Calculated properties

SiO1.71N0.19/WS2 monolayer by r2SCAN with hybrid band edges (remark: a learned potential made the glass; this method failed its lab check) → electron barrier 2.929 eV, hole barrier 3.527 eV
W5Si3(101) (I4/mcm)/NiF2(101) (P4_2/mnm) by r2SCAN+rVV10 with HSE06 band edges (remark: this method failed a lab check: a barrier's change between two metals on one substrate) → electron barrier 2.50 eV, hole barrier 3.49 eV